Computed values

| compound | space group | case | method | remark | lowest optical-branch frequency at the BZ center (negative for an imaginary mode) [cm⁻¹] |
|---|---|---|---|---|---|
| Ti2WHfO8 | Cmmm | - | PBEsol | doubtful | 92.45 |
| MoWS4 | - | two-dimensional crystal, +4% biaxial strain in its plane | GFN1-xTB (tight binding) | - | 107.0 |
| Bi2Te3 | R-3m | - | PBE+D4 | - | 42.32 |
| MoSeTe | P-6m2 | +2% biaxial strain in the (0001) plane | LDA | - | 30.80 |
| Mg2YbSb2 | P-3m1 | -0.75% biaxial strain in the (0001) plane | PET-OMat-S (machine-learned potential) | doubtful: it relaxed to a cell whose proportions differ from the given one's by over 8% | 85.27 |
| Hg5S3Se2 | R3m | - | PET-MAD-S 1.6 (machine-learned potential) | - | 16.82 |
| Zr3Ag | Pm-3m | -0.5% biaxial strain in the (001) plane | PBEsol | - | 106.8 |
| Mg2PdZn | P4/mmm | +0.5% uniaxial strain along [001] | PBEsol | - | 98.05 |